Computed values

HSE06 hybrid DFT run on monoclinic Au₂RhSr₈ (110) surface in C2/m, No. 12, 7.6 Å slab finished: electronic DOS in a window of about ±0.2 eV centered on the Fermi energy = 0.509 states/eV per atom
HSE06 hybrid DFT run on B19 PdTi (100) surface, 13.6 Å slab finished: electronic DOS in a window of about ±0.2 eV centered on the Fermi energy = 0.760 states/eV per atom
r2SCAN meta-GGA run on monoclinic SSc₄Te₅ in C2/m, No. 12 finished: electronic DOS in a window of about ±0.2 eV centered on the Fermi energy = 0.167 states/eV per atom
LDA (VWN) run on orthorhombic Hf₃Mo₂Pd (010) surface in Cmmm, No. 65, 20.6 Å slab finished: electronic DOS in a window of about ±0.2 eV centered on the Fermi energy = 1.034 states/eV per atom
vdW-DF-cx run on hexagonal N₄NbW₂Zr (11-20) surface in P-6m2, No. 187, 4.4 Å slab finished: electronic DOS in a window of about ±0.2 eV centered on the Fermi energy = 0.527 states/eV per atom
HSE06 hybrid DFT run on tetragonal Pt₂ScSrZn in I-4m2, No. 119 finished: electronic DOS in a window of about ±0.2 eV centered on the Fermi energy = 0.403 states/eV per atom
MS-PBEl run on Ca₄NSn₂, (001) surface slab, roughly 7 angstroms thick, using the ordered phase's crystallographic axes, outermost calcium atoms replaced by strontium finished: electronic DOS in a window of about ±0.2 eV centered on the Fermi energy = 0.677 states/eV per atom
r²SCAN+SOC run on hexagonal B₃Ir (11-20) surface in P6₃/mmc, No. 194, 4.4 Å slab finished: electronic DOS in a window of about ±0.2 eV centered on the Fermi energy = 0.438 states/eV per atom
r2SCAN meta-GGA run on monoclinic NiRh₄Zn (010) surface in C2/m, No. 12, 15.7 Å slab finished: electronic DOS in a window of about ±0.2 eV centered on the Fermi energy = 1.505 states/eV per atom
optPBE-vdW run on TaNb2Al in P4/mmm, (110) surface, 7.2 Å film finished: electronic DOS in a window of about ±0.2 eV centered on the Fermi energy = 1.207 states/eV per atom
optB88-vdW run on TaMoN in Cm finished: electronic DOS in a window of about ±0.2 eV centered on the Fermi energy = 0.609 states/eV per atom, average electron speed at the Fermi level = 3.679 10⁵ m/s
r²SCAN+SOC run on monoclinic Au₂Pd₃Sn₂ (001) surface in C2/m, No. 12, 13.0 Å slab finished: electronic DOS in a window of about ±0.2 eV centered on the Fermi energy = 0.366 states/eV per atom
r2SCAN meta-GGA run on tetragonal Ga₂NiRh₃ (110) surface in P4/mmm, No. 123, 4.2 Å slab (remark: doubtful) finished: electronic DOS in a window of about ±0.2 eV centered on the Fermi energy = 0.622 states/eV per atom
HSE03 run on rhombohedral CoCu₅Sn₆ (11-20) surface in R-3, No. 148, 7.0 Å slab finished: electronic DOS in a window of about ±0.2 eV centered on the Fermi energy = 0.477 states/eV per atom
r2SCAN meta-GGA run on orthorhombic Mg₂Pd₃Pt in Cmmm, No. 65 finished: electronic DOS in a window of about ±0.2 eV centered on the Fermi energy = 0.419 states/eV per atom
r2SCAN meta-GGA run on Sc4IrCo2 in R-3m, (0001) surface, 14.2 Å film finished: electronic DOS in a window of about ±0.2 eV centered on the Fermi energy = 0.612 states/eV per atom
HSEsol run on monoclinic CMo₂N₃Nb₂ (110) surface in P2/m, No. 10, 7.6 Å slab finished: electronic DOS in a window of about ±0.2 eV centered on the Fermi energy = 0.339 states/eV per atom
r2SCAN meta-GGA run on hexagonal Ir₂La₃PtSn₃ (10-10) surface in P-62m, No. 189, 6.5 Å slab finished: electronic DOS in a window of about ±0.2 eV centered on the Fermi energy = 0.578 states/eV per atom
DFT (PBEsol) run on CoO₆Pt₂, (10-10) surface slab, roughly 13 angstroms thick, using the ordered phase's crystallographic axes, outermost oxygen atoms replaced by selenium finished: electronic DOS in a window of about ±0.2 eV centered on the Fermi energy = 0.637 states/eV per atom, spin polarisation near the Fermi level = -25.30 %, largest single-site spin moment (m_max) = 2.575 μ_B
HSE12 run on orthorhombic Ag₃CuIn (100) surface in Pnma, No. 62, 13.9 Å slab (remark: doubtful) finished: electronic DOS in a window of about ±0.2 eV centered on the Fermi energy = 0.269 states/eV per atom
r2SCAN meta-GGA run on hexagonal AlPd₂Sr (10-10) surface in P6₃/mmc, No. 194, 3.8 Å slab finished: electronic DOS in a window of about ±0.2 eV centered on the Fermi energy = 0.578 states/eV per atom
r²SCAN+D3(BJ) run on cubic GaYb in Pm-3m, No. 221 finished: electronic DOS in a window of about ±0.2 eV centered on the Fermi energy = 0.405 states/eV per atom, average electron speed at the Fermi level = 9.095 10⁵ m/s
HSE06 hybrid DFT run on rhombohedral MgOSc₂ (11-20) surface in R3m, No. 160, 4.8 Å slab finished: electronic DOS in a window of about ±0.2 eV centered on the Fermi energy = 0.811 states/eV per atom
mBEEF run on monoclinic Al₂InPd₈ (100) surface in C2/m, No. 12, 19.3 Å slab finished: electronic DOS in a window of about ±0.2 eV centered on the Fermi energy = 0.412 states/eV per atom
optPBE-vdW run on tetragonal GeSc₅Te₄ in I4/m, No. 87 finished: electronic DOS in a window of about ±0.2 eV centered on the Fermi energy = 0.654 states/eV per atom
HISS+SOC run on hexagonal AlMg₃Pt₂Y₃ in P-62m, No. 189 finished: electronic DOS in a window of about ±0.2 eV centered on the Fermi energy = 0.547 states/eV per atom
optPBE-vdW run on Ti4Ni2P3 in Amm2, (010) surface, 21.4 Å film finished: electronic DOS in a window of about ±0.2 eV centered on the Fermi energy = 0.626 states/eV per atom
WC run on orthorhombic AlCu₂ (001) surface in Cmcm, No. 63, 6.4 Å slab finished: electronic DOS in a window of about ±0.2 eV centered on the Fermi energy = 0.386 states/eV per atom
DFT (PBEsol) run on tetragonal AuNdSb₂ (100) surface in P4/nmm, No. 129, 6.6 Å slab finished: electronic DOS in a window of about ±0.2 eV centered on the Fermi energy = 1.496 states/eV per atom, spin polarisation near the Fermi level = 58.02 %, largest single-site spin moment (m_max) = 3.341 μ_B
DFT (PBEsol) run on monoclinic Co₂La₆N in C2/m, No. 12 finished: electronic DOS in a window of about ±0.2 eV centered on the Fermi energy = 1.058 states/eV per atom, G_VRH = 9.21 GPa, VRH Young's modulus = 24.80 GPa, Poisson's ratio (Voigt–Reuss–Hill average) = 0.346, polycrystalline longitudinal elastic wave velocity vl = 2.459 km/s, polycrystalline shear wave velocity = 1.192 km/s
HSE06 hybrid DFT run on Au₄BaLa, (11-20) surface slab, roughly 7 angstroms thick, using the ordered phase's crystallographic axes, outermost gold atoms replaced by copper finished: electronic DOS in a window of about ±0.2 eV centered on the Fermi energy = 0.466 states/eV per atom
HSEsol run on hexagonal Ir₃Nb (10-10) surface in P6₃/mmc, No. 194, 9.6 Å slab finished: electronic DOS in a window of about ±0.2 eV centered on the Fermi energy = 0.589 states/eV per atom